DFT results

| compound | symmetry | case | method | remark | result |
|---|---|---|---|---|---|
| Zn2Al | Immm | - | DFT-PBEsol | doubtful | mean magnitude of the group velocity on the Fermi surface 12.79 10⁵ m/s |
| CuGaCl3Br | P1 | - | DFT-r2SCAN | without LO-TO splitting | top zone-centre optical mode 351 cm⁻¹ |
| Co3PtNi2 | P2/m | - | DFT (LDA) | - | density of states within about 0.2 eV of the Fermi energy 1.206 states/eV per atom; electron spin polarization in an energy window around EF -69.28 %; highest spin magnetic moment among all atomic sites 1.666 μB |
| AgNi2IO6 | R3 | - | PET-OMat-S (machine-learned potential) | not the ground state | lowest zone-center optical phonon frequency (negative if imaginary) 74.95 cm⁻¹ |
| MnPd9Au2 | P4/mmm | - | PET-OMat-S (machine-learned potential) | without LO-TO splitting | top zone-centre optical mode 206 cm⁻¹ |
| InAl3N3As | P3m1 | - | DFT-HSE06 | - | density of states within about 0.2 eV of the Fermi energy 0.078 states/eV per atom |
| Ca3W2O7 | I4/mmm | - | DFT-PBEsol | without LO-TO splitting | top zone-centre optical mode 752 cm⁻¹ |
| Sc3Ru2Pt | P4/mmm | - | DFT-r2SCAN | - | density of states within about 0.2 eV of the Fermi energy 0.421 states/eV per atom |
| Ti2Al3 | I4/mmm | - | DFT (LDA) | - | theoretical band gap 0.00 eV |
| VMnCoPd | Pmmm | at the lattice parameters of VMnCoNi | DFT-r2SCAN | doubtful: it relaxed to a cell whose proportions differ from the given one's by over 8% | density of states within about 0.2 eV of the Fermi energy 0.564 states/eV per atom; mean magnitude of the group velocity on the Fermi surface 3.540 10⁵ m/s; electron spin polarization in an energy window around EF -78.70 %; highest spin magnetic moment among all atomic sites 3.277 μB; mL (most magnetic element) 0.014 μB |
| Sr2Pd2TeSeO12 | C2 | - | DFT-r2SCAN | - | volume per atom 13.6 Å3/atom |
| CdPb2SnS4 | C2/m | - | DFT-PBEsol | - | average nearest-neighbor distance at the 6-coordinate Cd site 2.749 Å |